Simulation summary

| Crystal | System | Functional | net Bader charge of the adsorbate [e] | ΔΦ_ads [eV] | top harmonic vibrational frequency of the adsorbed species [cm⁻¹] |
|---|---|---|---|---|---|
| Si₂H₆ on Si-terminated CoSi₂(111) with 1.8 preadsorbed PF₃ per nm² | cell cross-section 1.12 nm^2 | rev-vdW-DF2 | -0.02 | -0.07 | 2160 |